Calculated properties

We ran DFT (PBE) on the (100) surface of LaAgAl3 (space group I4mm) (6.6 Å film) and found that its work function φ is 3.7 eV.
When a neutral B interstitial in TaW2MoSi8 (space group P2/m) (24-atom cell) is calculated with r2SCAN meta-GGA, the maximum displacement of a host atom from its unrelaxed position is 0.261 angstrom.